Computed values

Calculations on Al5P3As2 [R3m] with PET-OMAD-S (machine-learned potential) yield a VRH shear modulus G of 39.47 GPa, a modulus of elasticity (Hill average) of 101.1 GPa, a single-crystal elastic constant C11 of 138.1 GPa, a single-crystal elastic constant C12 of 51.59 GPa, a single-crystal elastic constant C13 of 41.82 GPa and a single-crystal elastic constant C33 of 146.1 GPa.